Computed values

TiFePb (Cmcm) was studied in GGA-PBEsol, where its density of states within about 0.4 eV of the Fermi level equals 1.108 states/eV per atom and its largest spin moment on one atom equals 1.448 μB.
Within HSE06+D3, CI4 (carbon tetraiodide) (I-42m, no. 121) (+1.6% uniaxial strain along [110], other dimensions held) is found to have a mean distance to the nearest neighbour of 2.151 Å, a shortest distance from I to its first shell of neighbours of 2.151 Å and a longest distance from I to its first shell of neighbours of 2.152 Å.
Ge5C3 (P-4m2) was studied in TM, where its density of states within about 0.2 eV of the Fermi level equals 0.239 states/eV per atom.
intermetallic LaY4In5 (P4/mmm, no. 123) was studied in HSE, where its calculated band gap equals 0.00 eV.